optB88-vdW//rev-vdW-DF2 gives CH2C(CH2)NC(ads) → CH2CCH2(ads) + CN(ads) on mixed-terminated (Ni/Si) NiSi(111) (remark: not checked against measurements) a reaction energy for separately adsorbed reactants and products of -0.40 eV.
rev-vdW-DF2 predicts that the surface reaction SiH2I2* → SiHI2* + H* on silicon-terminated CoSi2(111) precovered with 1.8 PF3/nm² (1.12 nm² cell) (remark: not checked against measurements) has a reaction energy for separately adsorbed reactants and products of -0.99 eV.
r2SCAN+rVV10//rev-vdW-DF2 gives the reaction Ni(acac)* → Ni(CH3C(O)CHC(CH2)O)* + H* on Al-terminated Ni2Al3(10-11) (acac: acetylacetonate) (remark: this method puts whole depositions too far uphill) a reaction energy for separately adsorbed reactants and products of -0.07 eV.
rev-vdW-DF2 predicts that the reaction CH3OH* → CH3O* + H* on Rh(211) precovered with 1.7 (MeCp) per nm² (1.78 nm² cell) (remark: not checked against measurements; the layer has a lower arrangement that the search missed) has a reaction energy for separately adsorbed reactants and products of -0.49 eV.